DFT results

formula & symmetry & system & functional & d_min(Pt–C), q = -3 [Å] & d_min(Pt–C), q = -4 [Å] \\
\hline
Si2CN4 (silicon carbodiimide nitride) & Aea2 & Pt_i defect & DD-RSH-CAM & 1.97 & 1.87 \\